r²SCAN gives a Ga atom (neighbours O at 1.82, 1.83, 1.85 and 1.91 Å; nearest metal In at 2.92 Å; 2.92 Å from the defect) at interstitial H (charge 0; as H on metal; nearest metals Zn at 1.7 Å, Zn at 2.7 Å, Zn at 2.8 Å, Ga at 2.9 Å and Zn at 3.0 Å) in amorphous InGaZnO4 (remark: a learned potential made the glass; this form is never the stable one in HSE06) a s contribution to the local spin moment in the PAW sphere of -0.001 electrons, a p-orbital spin population in the atom's PAW sphere of -0.001 electrons and a d component of the site-projected spin magnetisation (PAW sphere) of 0.000 electrons.

LAK on r2SCAN geometries gives an O atom (neighbours Zn at 1.98 Å (which has 4 O), In at 2.11 Å (4 O), In at 2.19 Å (4 O), In at 2.31 Å (6 O); 2.42 Å from the defect) at an O vacancy (charge +1; the missing O was bonded to 3 In; nearest metals In at 2.0 Å, In at 2.0 Å, In at 2.3 Å, Zn at 3.4 Å and Zn at 3.5 Å) in amorphous In-Zn-O with In:Zn = 5:1 (remark: a learned potential made the glass; it may ionize in a larger cell; this form is never the stable one in HSE06) a s contribution to the local spin moment in the PAW sphere of 0.011 electrons and a p-orbital spin population in the atom's PAW sphere of 0.067 electrons.

HSE06 on r2SCAN geometries gives a Zn atom (neighbours O at 1.96, 2.04, 2.12 and 2.19 Å; H at 1.70 Å; nearest metal Zn at 2.86 Å; 1.7 Å from the defect) at interstitial H (charge 0; as H on metal; nearest metals Zn at 1.7 Å, Zn at 1.7 Å, Zn at 2.6 Å, Zn at 3.3 Å and Ga at 3.4 Å) in amorphous InGaZnO_x (In/Ga/Zn molar ratio 1/3/6) (remark: a learned potential made the glass; the structure isn't a minimum in HSE06; this form is never the stable one in HSE06) a s contribution to the local spin moment in the PAW sphere of 0.009 electrons, a p-orbital spin population in the atom's PAW sphere of 0.013 electrons and a d component of the site-projected spin magnetisation (PAW sphere) of 0.020 electrons.

HSE06 on r2SCAN geometries gives an In atom (neighbours O at 2.09, 2.21, 2.25, 2.33 and 2.35 Å; nearest metal Ga at 3.15 Å; 2.07 Å from the defect) with the most spin in its sphere at an O vacancy (charge +1; the missing O was bonded to 3 In; nearest metals In at 2.0 Å, In at 2.1 Å, In at 2.5 Å, Ga at 3.4 Å and In at 3.4 Å) in amorphous In-Ga oxide (In:Ga = 1:1) (remark: a learned potential made the glass; this form is never the stable one in HSE06) a s contribution to the local spin moment in the PAW sphere of 0.148 electrons, a p-orbital spin population in the atom's PAW sphere of 0.083 electrons and a d component of the site-projected spin magnetisation (PAW sphere) of 0.006 electrons.

LAK on r2SCAN geometries gives a Ga atom (neighbours O at 1.84, 1.84 and 1.89 Å; nearest metal Zn at 2.91 Å; 1.83 Å from the defect) with the most spin in its sphere at an O vacancy (charge +1; the missing O was bonded to 2 Ga and 2 Zn; nearest metals Ga at 1.8 Å, Ga at 1.9 Å, Zn at 2.5 Å, Zn at 2.7 Å and Zn at 3.3 Å) in amorphous InGaZnO_x (In/Ga/Zn molar ratio 1/1/4) (remark: a learned potential made the glass; it may ionize in a larger cell; this form is never the stable one in HSE06) a s contribution to the local spin moment in the PAW sphere of 0.107 electrons, a p-orbital spin population in the atom's PAW sphere of 0.089 electrons and a d component of the site-projected spin magnetisation (PAW sphere) of 0.005 electrons.

r²SCAN predicts that an In atom (neighbours O at 2.04, 2.05, 2.23, 2.28, 2.40 and 2.48 Å; nearest metal Ga at 3.27 Å; 5.2 Å from the defect) at an O vacancy (charge +1; the missing O was bonded to 1 In and 2 Ga; nearest metals In at 2.0 Å, Ga at 2.0 Å, Ga at 3.1 Å, Ga at 3.1 Å and Ga at 3.5 Å) in amorphous In-Ga oxide (In:Ga = 1:5) (remark: a learned potential made the glass; this form is never the stable one in HSE06) has a s contribution to the local spin moment in the PAW sphere of 0.003 electrons, a p-orbital spin population in the atom's PAW sphere of 0.001 electrons and a d component of the site-projected spin magnetisation (PAW sphere) of 0.001 electrons.

r²SCAN predicts that an In atom (neighbours O at 2.02, 2.05, 2.07 and 2.08 Å; H at 2.25 Å; nearest metal Zn at 2.88 Å; 2.25 Å from the defect) at interstitial H (charge 0; as H on metal; nearest metals In at 2.2 Å, Ga at 2.7 Å, Ga at 2.9 Å, Zn at 3.0 Å and Zn at 3.0 Å) in amorphous InGaZnO_x (In/Ga/Zn molar ratio 1/3/2) (remark: a learned potential made the glass; this form is never the stable one in HSE06) has a s contribution to the local spin moment in the PAW sphere of -0.013 electrons, a p-orbital spin population in the atom's PAW sphere of -0.007 electrons and a d component of the site-projected spin magnetisation (PAW sphere) of 0.015 electrons.

r²SCAN gives an O atom (neighbours Ga at 1.97 Å (which has 5 O), Ga at 1.97 Å (5 O), Ga at 2.03 Å (4 O), Zn at 2.14 Å (5 O); 2.9 Å from the defect) at an O vacancy (charge +1; the missing O was bonded to 2 Ga and 2 Zn; nearest metals Ga at 2.0 Å, Ga at 2.1 Å, Zn at 2.5 Å, Zn at 2.7 Å and Ga at 3.1 Å) in amorphous Ga-Zn-O with Ga:Zn = 5:1 (remark: a learned potential made the glass; this form is never the stable one in HSE06) a s contribution to the local spin moment in the PAW sphere of 0.012 electrons and a p-orbital spin population in the atom's PAW sphere of 0.054 electrons.

HSE06 on r2SCAN geometries predicts that a Ga atom (neighbours O at 1.86, 1.88, 1.89 and 1.92 Å; nearest metal Ga at 2.99 Å; 3.99 Å from the defect) at an O vacancy holding one H (charge 0; as H on metal; the missing O was bonded to 3 Ga; nearest metals Ga at 1.2 Å, Ga at 1.8 Å, Ga at 2.5 Å, Ga at 3.1 Å and Ga at 3.2 Å) in Ga$_2$O$_3$ in the amorphous state (remark: a learned potential made the glass; this form is never the stable one in HSE06) has a s contribution to the local spin moment in the PAW sphere of 0.002 electrons, a p-orbital spin population in the atom's PAW sphere of 0.002 electrons and a d component of the site-projected spin magnetisation (PAW sphere) of 0.001 electrons.

LAK on r2SCAN geometries predicts that an O atom (neighbours Ga at 1.89 Å (which has 3 O), In at 2.15 Å (5 O), In at 2.15 Å (5 O), Ga at 2.25 Å (5 O); 2.53 Å from the defect) at an O vacancy (charge +1; the missing O was bonded to 1 In and 2 Ga; nearest metals Ga at 1.7 Å, In at 2.2 Å, Ga at 2.7 Å, In at 3.4 Å and Ga at 3.4 Å) in amorphous In-Ga-Zn oxide (In:Ga:Zn = 1:4:1) (remark: a learned potential made the glass; this form is never the stable one in HSE06) has a s contribution to the local spin moment in the PAW sphere of 0.009 electrons and a p-orbital spin population in the atom's PAW sphere of 0.063 electrons.

HSE06 on r2SCAN geometries predicts that a Zn atom (neighbours O at 1.97, 2.00, 2.04 and 2.05 Å; H at 2.11 Å; nearest metal Zn at 2.85 Å; 2.11 Å from the defect) at interstitial H (charge 0; as H on metal; nearest metals Zn at 1.6 Å, Zn at 2.1 Å, Zn at 2.8 Å, Zn at 3.2 Å and In at 3.3 Å) in amorphous In-Ga-Zn oxide (In:Ga:Zn = 1:1:2) (remark: a learned potential made the glass; the structure isn't a minimum in HSE06; this form is never the stable one in HSE06) has a s contribution to the local spin moment in the PAW sphere of -0.006 electrons, a p-orbital spin population in the atom's PAW sphere of -0.006 electrons and a d component of the site-projected spin magnetisation (PAW sphere) of 0.018 electrons.

LAK on r2SCAN geometries gives an In atom (neighbours O at 2.09, 2.14, 2.20, 2.21 and 2.41 Å; nearest metal Zn at 3.12 Å; 2.09 Å from the defect) at an O vacancy (charge +1; the missing O was bonded to 2 In and 2 Zn; nearest metals Zn at 1.8 Å, In at 2.1 Å, Zn at 2.2 Å, In at 2.9 Å and Zn at 3.0 Å) in amorphous In-Zn-O with In:Zn = 1:3 (remark: a learned potential made the glass; it may ionize in a larger cell; this form is never the stable one in HSE06) a s contribution to the local spin moment in the PAW sphere of 0.038 electrons, a p-orbital spin population in the atom's PAW sphere of 0.033 electrons and a d component of the site-projected spin magnetisation (PAW sphere) of 0.008 electrons.

LAK on r2SCAN geometries predicts that an O atom (neighbours Zn at 1.97 Å (which has 4 O), In at 2.09 Å (5 O), In at 2.09 Å (3 O); 3.5 Å from the defect) at an O vacancy holding one H (charge 0; as H on metal; the missing O was bonded to 1 In and 2 Ga; nearest metals In at 1.9 Å, Zn at 2.0 Å, In at 2.4 Å, In at 2.5 Å and Ga at 3.4 Å) in amorphous InGaZnO_x (In/Ga/Zn molar ratio 4/1/1) (remark: a learned potential made the glass; the structure isn't a minimum in HSE06; this form is never the stable one in HSE06) has a s contribution to the local spin moment in the PAW sphere of 0.004 electrons and a p-orbital spin population in the atom's PAW sphere of 0.065 electrons.

r²SCAN predicts that a Zn atom (neighbours O at 1.94, 1.98, 2.06 and 2.10 Å; nearest metal Zn at 2.60 Å; 4.74 Å from the defect) at an O vacancy (charge +1; the missing O was bonded to 1 Ga and 2 Zn; nearest metals Ga at 1.8 Å, Zn at 2.1 Å, Zn at 2.2 Å, Ga at 2.9 Å and Ga at 3.3 Å) in amorphous Ga-Zn-O with Ga:Zn = 1:1 (remark: a learned potential made the glass; this form is never the stable one in HSE06) has a s contribution to the local spin moment in the PAW sphere of 0.002 electrons, a p-orbital spin population in the atom's PAW sphere of 0.001 electrons and a d component of the site-projected spin magnetisation (PAW sphere) of 0.001 electrons.

LAK on r2SCAN geometries gives an O atom (neighbours Ga at 1.84 Å (which has 3 O), Ga at 1.87 Å (4 O), Zn at 1.91 Å (4 O); 2.87 Å from the defect) at an O vacancy (charge +1; the missing O was bonded to 2 Ga and 1 Zn; nearest metals Ga at 1.7 Å, Ga at 1.8 Å, Zn at 2.2 Å, Zn at 3.0 Å and Ga at 3.0 Å) in amorphous Ga-Zn-O with Ga:Zn = 2:1 (remark: a learned potential made the glass; this form is never the stable one in HSE06) a s contribution to the local spin moment in the PAW sphere of 0.004 electrons and a p-orbital spin population in the atom's PAW sphere of 0.049 electrons.

LAK on r2SCAN geometries gives a Zn atom (neighbours O at 1.98, 2.02, 2.07 and 2.11 Å; H at 1.78 Å; nearest metal Zn at 2.94 Å; 1.78 Å from the defect) at interstitial H (charge 0; as H on metal; nearest metals Zn at 1.7 Å, Zn at 1.8 Å, Zn at 3.1 Å, Zn at 3.3 Å and Ga at 3.3 Å) in amorphous Ga-Zn-O with Ga:Zn = 1:5 (remark: a learned potential made the glass; the structure isn't a minimum in HSE06; this form is never the stable one in HSE06) a s contribution to the local spin moment in the PAW sphere of -0.009 electrons, a p-orbital spin population in the atom's PAW sphere of -0.007 electrons and a d component of the site-projected spin magnetisation (PAW sphere) of 0.062 electrons.

HSE06 on r2SCAN geometries gives an In atom (neighbours O at 2.07, 2.18, 2.18, 2.20 and 2.57 Å; H at 1.92 Å; nearest metal In at 3.20 Å; 1.92 Å from the defect) at an O vacancy holding two H (charge +1; as two H on metals; the missing O was bonded to 2 In and 2 Zn; nearest metals Zn at 2.1 Å, In at 2.3 Å, In at 2.5 Å, In at 3.0 Å and Zn at 3.3 Å) in amorphous In-Zn-O with In:Zn = 2:1 (remark: a learned potential made the glass; the structure isn't a minimum in HSE06; this form is never the stable one in HSE06) a s contribution to the local spin moment in the PAW sphere of -0.005 electrons, a p-orbital spin population in the atom's PAW sphere of 0.003 electrons and a d component of the site-projected spin magnetisation (PAW sphere) of 0.010 electrons.

LAK on r2SCAN geometries gives an O atom (neighbours Zn at 1.93 Å (which has 3 O), Zn at 2.02 Å (4 O), In at 2.17 Å (6 O), In at 2.31 Å (6 O); 2.81 Å from the defect) at an O vacancy (charge +1; the missing O was bonded to 4 Zn; nearest metals Zn at 1.9 Å, Zn at 1.9 Å, Zn at 2.0 Å, Zn at 2.4 Å and Zn at 3.4 Å) in amorphous In-Zn-O with In:Zn = 1:2 (remark: a learned potential made the glass; it may ionize in a larger cell; this form is never the stable one in HSE06) a s contribution to the local spin moment in the PAW sphere of 0.005 electrons and a p-orbital spin population in the atom's PAW sphere of 0.039 electrons.

r²SCAN predicts that an H atom (neighbours Ga at 1.62 Å (which has 3 O), In at 2.01 Å (4 O); nearest O at 2.51 and 2.69 Å) at an O vacancy holding one H (charge 0; as H on metal; the missing O was bonded to 1 In, 1 Ga and 1 Zn; nearest metals Ga at 1.8 Å, In at 2.1 Å, Zn at 2.5 Å, Ga at 2.9 Å and Zn at 3.1 Å) in amorphous InGaZnO_x (In/Ga/Zn molar ratio 1/2/1) (remark: a learned potential made the glass; it may ionize in a larger cell; this form is never the stable one in HSE06) has a s contribution to the local spin moment in the PAW sphere of 0.012 electrons.

r²SCAN predicts that an In atom (neighbours O at 2.08, 2.13, 2.16, 2.20 and 2.23 Å; nearest metal In at 3.08 Å; 4.96 Å from the defect) at an O vacancy holding one H (charge 0; as H on metal; the missing O was bonded to 3 In; nearest metals In at 2.1 Å, In at 2.5 Å, In at 2.5 Å, In at 3.3 Å and In at 3.6 Å) in In$_2$O$_3$ in the amorphous state (remark: a learned potential made the glass; it may ionize in a larger cell; this form is never the stable one in HSE06) has a s contribution to the local spin moment in the PAW sphere of 0.004 electrons, a p-orbital spin population in the atom's PAW sphere of 0.002 electrons and a d component of the site-projected spin magnetisation (PAW sphere) of 0.001 electrons.